DFT results

Task: estimate the r²SCAN+rVV10 result for BaAl(BO₃)F₂ in P6₃/m.
Answer: net moment 0.0 μB per atom

Task: estimate the PBEsol result for Zr6CuSn in Fm-3m.
Answer: net moment 0.0 μB per atom

Q: What does r²SCAN+rVV10 give for KVCl₃ in Pnma?
A: The density is 2.71 g/cm³, the energy above competing phases is -20 meV/atom and the cohesive energy is 3.97 eV/atom.

Task: estimate the r²SCAN+rVV10 result for Eu₈Cl₁₅F in Pm.
Answer: net moment 2.3 μB per atom

Task: estimate the r²SCAN, harmonic result for RbBiF₄ in P3̄m1.
Answer: lowest optical phonon at Γ (negative if imaginary) by r2SCAN -34 cm⁻¹, highest phonon at Γ without the LO shift by r2SCAN 431 cm⁻¹, lowest phonon among the waves that double the cell (negative if imaginary) by r2SCAN -34 cm⁻¹, most imaginary phonon (negative, or 0 if there is none) by r2SCAN -34 cm⁻¹ and top of the phonon spectrum by r2SCAN 437 cm⁻¹

Q: What does PBE give for ScZr₃ in Pm3̄m?
A: The computed band gap is 0.0 eV.

Q: What does r²SCAN give for LiLa₄RhO₈ in Cmmm?
A: The net moment is 0.0 μB per atom.

Q: What does HSEsol give for wurtzite InSb?
A: The net moment is 0.0 μB per atom.

Task: estimate the r²SCAN+rVV10 result for Cs₂Tl₄SbF₉ in P1.
Answer: density 6.78 g/cm³, energy above competing phases 51 meV/atom and cohesive energy 3.70 eV/atom

Task: estimate the r²SCAN+U result for Na₄NiTaO₆ in C2.
Answer: density 5.30 g/cm³ and energy above competing phases 51 meV/atom

Task: estimate the r²SCAN result for AgF₃ in C2/c.
Answer: volume 14 Å³ per atom

Task: estimate the r²SCAN result for Mn₃Te₄ in Fd3̄m.
Answer: net moment 1.9 μB per atom

Task: estimate the r²SCAN+U result for CoO₂ in I4̄2d.
Answer: net moment 0.0 μB per atom

Task: estimate the HSE06 result for K₂S₂O₇ in Cm.
Answer: computed least direct gap 7.30 eV

Q: What does r²SCAN+rVV10 give for RbTiCl₃ in P6₃/mmc?
A: The energy above competing phases is -37 meV/atom.

Q: What does HSE06 give for Li₂Fe₄O₇ in P2₁?
A: The energy of formation is -1.8 eV per atom.